DFT results

ScZn₂ (P6̄2m), neutral vacant Zn site (next to 3 Sc and 6 Zn), 27-atom cell / HISS / DOS near E_F (about ±0.4 eV): 0.404 states/eV per atom
ScCr₂Ga₄ (I4/mmm) / r2SCAN+rVV10 / DOS near E_F (about ±0.2 eV): 0.453 states/eV per atom / spin polarisation of the electronic states near the Fermi level: 12.36 % / largest atomic spin magnetic moment: 1.028 μ_B
In₂SnMoO₈ (Cmmm), (010) face, 10.4 Å film / PBEsol / ionization potential (IP): 6.98 eV
Y₂Sc₂GeBiTe₂ (P2/m) / HSE06 / theoretical E_g: 0.00 eV